## Al₂B₂GaP₅ (space group R3m)
hybrid DFT (HSE06) results
computed minimum direct band gap: 1.739 eV
median energy of optical transitions: 5.971 eV

## Co6ZnGe (space group P4/mmm), spins ferromagnetic
hybrid DFT (HSE06) results
total magnetic moment per atom: 1.39 Bohr magnetons per atom

## Ag₄Ca₂Ge₃Sc (space group P4̄m2), with the lattice vectors of Ca₂ScPd₄Ge₃
MACE-MPA-0 (machine-learned potential) results
c44: 14.20 GPa
Poisson's ratio (Voigt–Reuss–Hill average): 0.404
aggregate compressional wave velocity VP: 4.358 km/s
polycrystalline transverse sound velocity: 1.752 km/s
ΘD (elastic): 218.7 K

## Sc5Sb (space group Cmmm), on the lattice of Ti5Sb
optB88-vdW results
DOS within ~0.2 eV of EF: 1.332 states/eV per atom

## Br₆Ca₂Mn (space group R3̄)
hybrid DFT (HSE06) results
computed band gap: 4.96 eV

## AsCrPt₆ (space group P4/mmm)
PET-OMat-S (machine-learned potential) results
remark: without LO-TO splitting
ω_max(Γ): 204 cm⁻¹

## BaO₉Sr₂Ti₃ (space group P3̄m1), +1.6% strain applied along the [112̄0] axis
DFT (PBEsol) results
computed minimum direct band gap: 1.971 eV

## IO₆RhSr (space group P312)
DFT (r2SCAN) results
electron effective mass: 0.93 m0

## ordered Cd₂PdGa₀.₅Al₀.₅ (space group P6̄m2)
DFT (r2SCAN) results
unit-cell parameter a: 4.401 Å
c: 8.812 Å
density: 8.530 g/cm^3
⟨dNN⟩: 2.713 Å
minimum first-shell distance around Pd: 2.541 Å
longest Pd–neighbour distance in the first coordination sphere: 2.963 Å

## CoCuGe₂Y (space group I4̄m2)
MACE-MPA-0 (machine-learned potential) results
Hill shear modulus: 48.71 GPa
Young's modulus (Voigt–Reuss–Hill average): 127.1 GPa
c11: 172.6 GPa
c12: 65.10 GPa
c13: 85.39 GPa
c33: 160.3 GPa

## stannite-type Cu₂SiTe₄Zn, [110] axis strained by +3%, remaining dimensions unchanged
hybrid DFT (HSE06) results
computed band gap: 0.87 eV
measured: unstrained Cu2SiTe4Zn (tetragonal, I-42m): band gap = 1.47 eV

## CuO (space group P4₂/mmc)
MS0 results
DOS within ~0.2 eV of EF: 0.526 states/eV per atom
mean Fermi speed: 3.120 10⁵ m/s

## Mg₅S₄SeTeZn (space group Pm)
DFT (r2SCAN) results
computed minimum direct band gap: 2.023 eV

## Hf₂IrO₈Ti (space group C2/m), -4.5% biaxial strain parallel to (001)
DFT (PBEsol) results
DOS within ~0.4 eV of EF: 0.411 states/eV per atom
spin polarisation in the vicinity of the Fermi level: -28.54 %
maximum atom-resolved spin moment: 0.552 Bohr magnetons
energy difference ΔE with respect to the unstrained lattice: 39.75 meV per atom
average in-plane stress (tensile positive): -11.82 GPa

## Au₄PdY (space group F4̄3m)
hybrid DFT (HSE06) results
V/N: 19.2 Å³/atom

## SrAuIn (space group Pnma)
WC results
DOS within ~0.4 eV of EF: 0.508 states/eV per atom